[HSE06 hybrid DFT] monoclinic ZnMoO4: net magnetization = 0.00 μB/atom
[HSE06 hybrid DFT] cubic Ag3PO4, neutral O vacancy (V_O), under oxygen-rich conditions: formation enthalpy = 3.24 eV
[r2SCAN meta-GGA] YSbO4 (P21/c, No. 14), nonmagnetic calculation: V/N = 12.5 Å³ per atom
[r2SCAN meta-GGA] Ca3Rh4Sn4 (I-43m, No. 217), (310) slab (remark: perhaps lowered by a distortion): surface energy σ = 1.09 J m⁻²